Computed values

TiTaRuCo5 (space group Pmm2) by DFT-r2SCAN => near-Fermi-level density of states (DOS, window half-width ≈ 0.2 eV) 0.963 states/eV per atom
WMoO6 (space group Cmm2), +2% uniaxial strain along [100], other dimensions held by vdW-DF-C09 (remark: doubtful) => directionally averaged hole effective mass (harmonic mean) 1.870 m_0